Calculated properties

Q: What does PBEsol on r²SCAN geometries give for interstitial Rh in amorphous SiO2 (charge +1, Fermi level at mid-gap, mean over cells' lowest sites) (remark: not checked against measurements; a learned potential made the glass)?
A: The solution energy referenced to bulk Rh is 4.72 eV and the solution energy relative to a free Rh atom is -1.95 eV.

Q: What does DFT-r2SCAN give for a W-on-vanadium substitution in vanadium mononitride (P-6m2, hexagonal) (remark: not checked against measurements)?
A: The defect formation energy of dissolved W, chemical potentials fixed by bulk W and bulk V is 1.34 eV.